We ran r²SCAN on ZnSnCd2O4 (I4mm) (on the lattice of ZnSnGe2O4) and found that its electronic density of states near the Fermi level (within about 0.2 eV) is 0.176 states/eV per atom.